DFT results

- ordered PbSe₀.₅Te₀.₅ [P4/nmm], +2.4% biaxial strain in the (001) plane: HISS atomic volume 33.2 Å³ per atom
- Cu₂HgSiSTe₂Se [Cm]: DFT (LDA) atomic volume 23.4 Å³ per atom
- ordered Sn₀.₂Ge₀.₈ [R3m], at 1.5 GPa: GFN1-xTB (tight binding) atomic volume 25.3 Å³ per atom
- TlSiS₃ [P-31m]: HSE06+D3(BJ) atomic volume 21.4 Å³ per atom